Simulation summary

DFT (r2SCAN) run on O9 Pb2 Sn1 Zr3 (No. 123) finished: hole effective mass (harmonic mean over directions) = 0.506 m0
DFT (PBEsol) run on CO2 (Pa-3), at 4 GPa (remark: doubtful) finished: hole effective mass (harmonic mean over directions) = 3.474 m0
DFT (LDA) run on C6H3Cl3 (No. 15), at p = 2 GPa finished: hole effective mass (harmonic mean over directions) = 1.583 m0
DFT (PBEsol) run on Ge1 Mn2 Se4 (No. 121) (remark: doubtful) finished: hole effective mass (harmonic mean over directions) = 1.301 m0
hybrid DFT (HSE06) run on C4H10Cl2N10Zn (No. 15), at p = 16 GPa (remark: doubtful) finished: hole effective mass (harmonic mean over directions) = 2.284 m0
LAK run on LaSnSbO6 (P-31m) finished: hole effective mass (harmonic mean over directions) = 2.330 m0
GLLB-SC run on Zn4SeTe2S (Cm), -0.8% uniaxial strain along [001] finished: hole effective mass (harmonic mean over directions) = 0.335 m0
r2SCAN+rVV10 run on C6H8Cl2N2Pd (No. 13) finished: hole effective mass (harmonic mean over directions) = 1.133 m0
vdW-DF2 run on Be7 Cd1 S5 Se3 (No. 156) finished: hole effective mass (harmonic mean over directions) = 0.705 m0, median optical transition energy = 6.888 eV
DFT (r2SCAN) run on Cd1 In4 P4 S1 (No. 160), (0001) in-plane biaxial strain of +2% finished: hole effective mass (harmonic mean over directions) = 0.247 m0, E_strained − E_unstrained = 8.343 meV atom⁻¹, mean in-plane stress σ∥ (positive = tensile) = 2.601 GPa
r2SCAN+D4 run on Sb4TeSe3I4 (P3m1) finished: hole effective mass (harmonic mean over directions) = 0.596 m0
DFT (PBEsol) run on Ba2 Bi1 Nb1 O6 (No. 2) (remark: doubtful) finished: hole effective mass (harmonic mean over directions) = 0.398 m0
mBJ run on Se1 Te4 Zn5 (No. 8), +2% [001] uniaxial strain finished: hole effective mass (harmonic mean over directions) = 0.342 m0
DFT (r2SCAN) run on Ag1 Cd1 Cs1 S2 (No. 13) finished: hole effective mass (harmonic mean over directions) = 1.059 m0
AM05 run on LiLuO2 (I41/amd), -0.75% biaxial strain in the (110) plane finished: hole effective mass (harmonic mean over directions) = 0.856 m0, E_strained − E_unstrained = 0.867 meV atom⁻¹, mean in-plane stress σ∥ (positive = tensile) = -1.556 GPa
DFT (LDA) run on Fr2AsOF5 (I4mm), -1.6% uniaxial strain along [110] finished: hole effective mass (harmonic mean over directions) = 1.989 m0